Calculated properties

According to GLLB-SC, CsAuI4O12 (P-1) has a calculated minimum direct gap minus fundamental gap from GLLB-SC of 0.04 eV.